According to GGA-PBE, germanium oxide (GeO2) (space group I4_1/amd) (remark: doubtful: it includes the strain energy of another functional's geometry) has a total-energy difference E − E_Ima2 of -0.180 meV atom⁻¹.

At the GGA-PBEsol level, quartz (silicon dioxide) (space group P3_221) shows a total-energy difference E − E_Ima2 of -3.62 meV atom⁻¹.

According to DFT-LDA, barium indate (Ba2In2O5) (space group I4/mmm) (remark: doubtful: it includes the strain energy of another functional's geometry) has a total-energy difference E − E_Ima2 of 161.5 meV atom⁻¹.

According to revPBE, orthorhombic zinc germanium nitride has a total-energy difference E − E_Ima2 of -403.8 meV atom⁻¹.